Computed values

We ran rev-vdW-DF2 on a thin (100)-oriented layer of Au$_{3}$BaGe (~12 Å thick, indexed on the ordered crystal's axes, outermost Au replaced by Ag) and found that its WF is 3.85 eV.
We ran r²SCAN+D3(BJ)-ATM+SOC on the (010) surface of In2Ga3As2Sb3 (Imm2) (8.6 Å film) (remark: doubtful: it includes the strain energy of another functional's geometry) and found that its γ$_{surf}$ is 0.62 J/m2.